Computed values

vdW-DF-cx run on La₂BiO₂ (space group I4/mmm), Nb substituting for Bi (Nb_Bi), substitution level 1/5 finished: density of electronic states g(E) within roughly 0.4 eV on either side of the Fermi level = 0.389 states/eV per atom
DFT-r2SCAN run on BaPtN (space group P4₂/mmc), Pb substituting for Pt (Pb_Pt), substitution level 1/8 finished: density of electronic states g(E) within roughly 0.4 eV on either side of the Fermi level = 0.396 states/eV per atom
WC run on CuCrO₄ (space group Cmcm) finished: density of electronic states g(E) within roughly 0.4 eV on either side of the Fermi level = 0.422 states/eV per atom, spin polarization P close to the Fermi level = -48.79 %, largest local magnetic moment (spin contribution) = 0.568 μ_B
optB86b-vdW run on W₃VS₅Se₃ (space group Pm), neutral W vacancy (Vac_W) (site 3 of 3), 24-atom host supercell finished: density of electronic states g(E) within roughly 0.4 eV on either side of the Fermi level = 0.420 states/eV per atom
r2SCAN+rVV10 run on Co₃Pt₂Cu₃ (space group Pmmm) finished: density of electronic states g(E) within roughly 0.4 eV on either side of the Fermi level = 0.510 states/eV per atom, spin polarization P close to the Fermi level = -53.52 %, largest local magnetic moment (spin contribution) = 2.131 μ_B
DFT-r2SCAN run on MnFe₄Pt₃Ni₄ (space group Pmmm), neutral Fe vacancy (V_Fe) (site 1 of 3), 48-atom host supercell finished: density of electronic states g(E) within roughly 0.4 eV on either side of the Fermi level = 0.572 states/eV per atom, spin polarization P close to the Fermi level = -50.55 %, net spin magnetic moment per cell = 79.43 μ_B, largest local magnetic moment (spin contribution) = 3.982 μ_B
DFT-r2SCAN run on Ir2Co4Pt (space group C2) finished: density of electronic states g(E) within roughly 0.4 eV on either side of the Fermi level = 0.970 states/eV per atom, spin polarization P close to the Fermi level = -47.59 %, largest local magnetic moment (spin contribution) = 2.172 μ_B
DFT-PBEsol run on Nb₄Mn₄Ru₄Al₃Ga (space group P4̄3m) finished: density of electronic states g(E) within roughly 0.4 eV on either side of the Fermi level = 0.852 states/eV per atom, spin polarization P close to the Fermi level = -59.62 %, largest local magnetic moment (spin contribution) = 0.911 μ_B, mixing enthalpy with respect to F4̄3m NbMnRuGa and F4̄3m NbMnRuAl = -0.299 meV/atom
DFT-HSE06 run on Hf4VC5 (space group R-3m) finished: density of electronic states g(E) within roughly 0.4 eV on either side of the Fermi level = 0.189 states/eV per atom
DFT-r2SCAN run on CuAl₇ (space group P1), neutral antisite Cu on the Al sublattice (Cu_Al) (next to 12 Al), 32-atom host supercell finished: density of electronic states g(E) within roughly 0.4 eV on either side of the Fermi level = 0.317 states/eV per atom
DFT-PBEsol run on Hf3B2Bi (space group P63/mmc) (remark: doubtful) finished: density of electronic states g(E) within roughly 0.4 eV on either side of the Fermi level = 0.407 states/eV per atom
rVV10 run on Ta₃MoS₆Se₂ (space group Imm2), N substituting for S (N_S) (site 2 of 3), substitution level 1/12 finished: density of electronic states g(E) within roughly 0.4 eV on either side of the Fermi level = 0.494 states/eV per atom
r2SCAN+D3(BJ)-ATM+SOC run on Nb2Si3C5 (space group P3m1) finished: density of electronic states g(E) within roughly 0.4 eV on either side of the Fermi level = 0.325 states/eV per atom
DFT-PBEsol run on BaCu2Si (space group Pmmn), neutral Si interstitial, 32-atom cell finished: density of electronic states g(E) within roughly 0.4 eV on either side of the Fermi level = 0.474 states/eV per atom
DFT-r2SCAN run on Au2Ag5Al (space group Pbam), neutral Ag-on-Al antisite, 32-atom cell finished: density of electronic states g(E) within roughly 0.4 eV on either side of the Fermi level = 0.256 states/eV per atom
DFT-PBEsol run on 4H-Ag (space group P6₃/mmc), substitutional W impurity (W_Ag) (site 1 of 2), substitution level 1/36 (remark: doubtful) finished: density of electronic states g(E) within roughly 0.4 eV on either side of the Fermi level = 0.347 states/eV per atom